{"compound": "Ba2BiSbO6", "space_group": "R-3", "system": "+1% biaxial strain in the (0001) plane", "method": "GGA-PBEsol", "total energy per atom referenced to zero strain [meV atom⁻¹]": 2.122, "average of the two in-plane principal stresses (tension taken as positive) [GPa]": 2.175}
{"compound": "tetragonal AlZr2", "space_group": "I4/mcm", "system": "uniaxial strain ε = +1.5% along [100]", "method": "MACE-MPA-0 (machine-learned potential)", "total energy per atom referenced to zero strain [meV atom⁻¹]": 0.006, "uniaxial stress (+ tensile, − compressive) [GPa]": -0.001}